Calculated properties

* Ag at the Σ3 (111)[1-10] symmetric tilt grain boundary in fcc Rh, one solute atom per 0.75 nm²: r²SCAN (remark: not checked against measurements; the host has moments that may be an artifact) energy change on moving the solute from a substitutional site in bulk Rh to its most stable site on either fracture surface -1.07 eV
* Br-substituted hydroxylated rutile SnO2(110) (4.7 terminal and 4.7 bridge-bonded OH per nm², 4.7 OH per nm² replaced by Br), 1.29 nm^2 surface supercell: rev-vdW-DF2//r²SCAN+rVV10 (remark: sensitive to the slab's thickness) change in vacuum level on surface modification, aligned to the potential in the slab interior 0.03 eV
* gaseous InF3, name: indium trifluoride: G0W0@ωB97X-D3(BJ)//ωB97X-D3(BJ) (remark: not checked against measurements) EB of occupied level 2 (numbered from the HOMO, degenerate levels grouped) 14.6 eV, EB of occupied level 3 (numbered from the HOMO, degenerate levels grouped) 15.1 eV, EB of occupied level 4 (numbered from the HOMO, degenerate levels grouped) 15.4 eV, EB of occupied level 5 (numbered from the HOMO, degenerate levels grouped) 16.9 eV, EB of occupied level 6 (numbered from the HOMO, degenerate levels grouped) 27.1 eV, EB of occupied level 7 (numbered from the HOMO, degenerate levels grouped) 35.9 eV
* 4-atom Bi cluster on the Ag(111) surface, lowest-lying isomer found, unreacted with the support: RPBE (remark: the same calculation in r2SCAN+rVV10 missed its lab check) −E_form per atom of the adsorbed cluster, relative to isolated adatoms (positive = stable) 0.43 eV, adatom detachment energy (one atom, final state an isolated adatom) 0.43 eV, per-atom atomization energy of the supported cluster, to free atoms and the bare surface 2.30 eV, E_2 + E_2 − EN (adsorbed clusters, N the total number of atoms) 0.86 eV
* Ta/Ni(111) (single adatom, 1.5% biaxial tensile strain): RPBE (remark: the same calculation in r2SCAN+rVV10 missed its lab check on metal adatoms) Eb of the adatom relative to the free atom (negative = bound) -5.966 eV
* one Mg adatom at the triangular-microfaceted B step of the Au(111) surface: transition-state theory on RPBE with r²SCAN+rVV10's prefactor (remark: the same calculation in r2SCAN+rVV10 missed its lab check on barriers; the prefactor is assumed, and may be tenfold off; only a scale, as the barrier is under 3 kT) per-path rate constant for interlayer exchange down the step at 25 °C 1e+12 s⁻¹, per-path rate constant for interlayer exchange down the step at 100 °C 1.2e+12 s⁻¹, per-path rate constant for interlayer exchange down the step at 250 °C 1.4e+12 s⁻¹, per-path rate constant for interlayer exchange down the step at 400 °C 1.5e+12 s⁻¹
* rutile GeO2, defect pair of gallium incorporated on the germanium sublattice and silicon incorporated on the germanium sublattice, charge -1, atom: O with 1 Si at 1.75 Å, 1 Ge at 1.87 Å and 1 Ga at 1.95 Å, 1.8 Å from the defect: PBEsol ΔSCF on r²SCAN geometries (remark: such values missed their lab check) O 1s core-level shift (CLS) referenced to the ideal bulk crystal -0.66 eV
* In-Ga-O in the amorphous phase (In:Ga at. ratio 1:1), Ga atom (bonded to 6 O; 3.74 Å from the defect) at an O vacancy with one H 3.2 Å away (charge -1; as H on metal; the missing O was bonded to 3 In and 1 Ga; the metals nearest to the vacant site are Ga at 1.7 Å, In at 1.8 Å, In at 2.5 Å, Ga at 3.6 Å and Ga at 3.7 Å): LAK on r²SCAN geometries (remark: such values missed their lab check; a learned potential made the glass; metals trap two of the electrons, and in HSE06 such forms are almost never as stable as charge +1) C_Q(⁷¹Ga) -14.7 MHz